Calculations on an O atom (neighbours Ga at 1.79 Å (which has 4 O), Zn at 1.90 Å (5 O), Zn at 2.05 Å (5 O)) in a-InGaZnO4 (pristine structure from quench run 3, 1 eV line broadening, absolute energy scale set by the measured peak of ZnO) with r2SCAN with a full core hole (remark: not checked against measurements; a learned potential made the glass) yield a σ_peak (O K-edge absorption, 1st of 4 peaks) of 0.92 Mb, a X-ray absorption cross-section σ at the 2nd of 4 O K-edge peaks of 0.71 Mb, a σ_abs at the 3rd of 4 O K-edge peaks of 0.44 Mb and an O K-edge XAS peak cross-section (peak 4 of 4) of 0.49 Mb.